DFT results

clean C54 TiSi2(001) surface, surface Ti atom (bonded to H and 7 Si, and to C and Ga of the adsorbate; level with the adsorbate-free surface's top heavy atom) beside reacted GaMe3 (split into C2H6Ga (on Si and Ti) and CH3 (on Si and Ti)), adsorbate coverage of 0.64 per nm² by r2SCAN+rVV10 (remark: the thin slab distorts; the surface is metastable, as it has a lower form; other products may be lower) → Ti-H bond distance 2.20 Å, shortest Ti–Si bond 2.52 Å, max. Ti-Si bond distance 2.88 Å, titanium–carbon bond distance to the adsorbate 2.76 Å, titanium–gallium bond distance to the adsorbate 2.93 Å